DFT results

monoclinic HfO<sub>2</sub> (P2<sub>1</sub>/c), La at the Hf position, net spin 2 μB at charge +1 and 1 μB at charge 0 by HISS (remark: the same atoms are lower as another defect; such values missed their lab check) -> vertical photoluminescence energy for electron capture at charge +1 4.37 eV
rutile TiO<sub>2</sub> (P4<sub>2</sub>/mnm), Nb at the Ti position by HSE06 (remark: this method missed its lab check on levels) -> PL FWHM (300 K, hole capture, initial charge 0) 0.70 eV
W on Ga's site with added H near the interface of amorphous HfO2 on amorphous InGaZnO4, 2.8 Å into the amorphous InGaZnO4 from interface 1 by r2SCAN (remark: one site in one model; includes a wider rearrangement of the stack; an unsure charge correction; not checked against measurements) -> binding energy relative to interstitial H 5.8 Å into amorphous InGaZnO<sub>4</sub>, bound positive, Fermi level at the amorphous InGaZnO<sub>4</sub> valence band edge 0.41 eV, E<sub>b</sub>(H) referenced to H interstitial 5.8 Å inside a-InGaZnO<sub>4</sub>, bound > 0, E<sub>F</sub> = E<sub>C</sub> of a-InGaZnO<sub>4</sub> 0.41 eV
vapor-phase ligand metathesis of SiHCl<sub>3</sub> with Al(C<sub>2</sub>H<sub>5</sub>)<sub>3</sub> giving SiCl<sub>3</sub>CH<sub>2</sub>CH<sub>3</sub> and AlH(C<sub>2</sub>H<sub>5</sub>)<sub>2</sub> by ωB97X-D3(BJ) -> ΔS‡ (298 K, 1 bar, singlet path, vs. separated reactants) -205.4 J/(mol K), change in zero-point energy on going from the free reactants to the singlet transition state 10.9 kJ/mol
cyclo[C(CHCH)CH(O)CHCHCHCH](ads) on Ru(10-15) by rev-vdW-DF2 -> shortest C–Ru bond length between adsorbate and surface 2.09 Å, shortest H–Ru bond length between adsorbate and surface 1.97 Å, shortest O–Ru bond length between adsorbate and surface 1.97 Å, C-H bond length of the adsorbed species 1.24 Å, longest C-C bond length in the adsorbate 1.54 Å, C-O bond length of the adsorbed species 1.42 Å
amorphous InGaZnO<sub>4</sub> (a-InGaZnO<sub>4</sub>), O atom (neighbours Ga at 1.89 Å (which has 4 O), Zn at 1.96 Å (5 O), In at 2.14 Å (4 O), Zn at 2.16 Å (5 O); 2.71 Å from the defect) at interstitial H (charge -1; as H on metal; nearest metals Zn at 1.8 Å, In at 2.0 Å, Ga at 2.8 Å, Ga at 3.1 Å and In at 3.2 Å) by LAK on r2SCAN geometries (remark: such values missed their lab check; a learned potential made the glass; usually not the lowest form at this charge) -> ¹⁷O NMR quadrupolar coupling parameter C_Q -3.70 MHz, quadrupolar asymmetry parameter η<sub>Q</sub> 0.52
Pb<sub>2</sub>ZrTiO<sub>6</sub> (R3m), As at the Zr position by DD-RSH-CAM (remark: this method missed its lab check) -> transition level (+/-) above E<sub>v</sub> 2.26 eV, transition level (+/-) below E<sub>c</sub> 2.13 eV
Ir_i in amorphous W<sub>2</sub>C, relaxed from the largest voids, mean over sites by PBEsol on r2SCAN geometries (remark: not checked against measurements; a learned potential made the glass; the glass settled further at some sites) -> solution energy with bulk iridium as the reference state 0.42 eV